Simulation summary

Crystal & Space group & Method & Cell volume per atom [Å3/atom] \\
\hline
scandium hafnium vanadium oxide (ScHfV2O6) & P1, triclinic & r²SCAN+U & 11.3 \\
lead bismuth ruthenium oxide (PbBi2RuO8) & P2/m, monoclinic & r2SCAN meta-GGA & 14.4 \\
intermetallic Zr2CuAl4 & Cmcm, orthorhombic & r2SCAN meta-GGA & 17.1 \\
lithium thallium chromium bromide (Li2TlCrBr6) & R3, rhombohedral & r²SCAN+U+rVV10 & 26.5 \\
intermetallic La3IrPd & C2/m, monoclinic & r2SCAN meta-GGA & 31.1 \\
intermetallic ScHfIn6 & P4/mmm, tetragonal & r2SCAN meta-GGA & 22.4 \\
intermetallic Au6Zn6Ga & P6/mmm, hexagonal & r2SCAN meta-GGA & 16.4 \\
Ti4GeSe8 & R-3m, rhombohedral & r2SCAN meta-GGA & 22.8 \\